crystal	symmetry	case	theory	E_f [eV]
TiV2Ru	Immm	neutral Ru vacancy, Ru-rich	r²SCAN	3.6
Co3GaAl2	P4/mmm	neutral Ga vacancy, Ga-rich	r²SCAN	2.3
alpha-quartz-type gallium arsenate	P3_121	neutral arsenic monovacancy, As-rich	r²SCAN	9.1
monoclinic BaMn2O9P2	C2	neutral oxygen monovacancy, O-rich growth, Wyckoff site 2b at x = 0, y = 0.68, z = 0.5	r2SCAN+U	0.8
tetragonal LaNi2Si2	I4/mmm	neutral silicon monovacancy, Si-rich	r²SCAN	2.2
cubic strontium nitrate	Pa-3	neutral strontium monovacancy, Sr-rich	r²SCAN	12.1
trigonal yttrium oxyfluoride	-	neutral yttrium monovacancy, Y-rich	r²SCAN	13.8
trigonal palladium thiophosphate	P-3m1	neutral sulfur monovacancy, under S-rich growth conditions, lattice site 2d (1/3, 2/3, 0.6)	r2SCAN+rVV10	1.1